With DD-PBE0 on HSE06 geometries, we obtain for the Lu_{Hf}-Lu_{Hf} complex in baddeleyite-type hafnium oxide (charge -1, spin 1/2, about C1 symmetry, nucleus: Lu with 7 O at 2.15 to 2.32 Å, part of the defect, 2.3 Å from the atom with the most spin) (remark: this charge is never the stable one; the isotropic part lacks core polarization) an isotropic ¹⁷⁵Lu hyperfine coupling a of -28.8 MHz and an axial ¹⁷⁵Lu hyperfine coupling b (A∥ = a + 2b) of -0.67 MHz.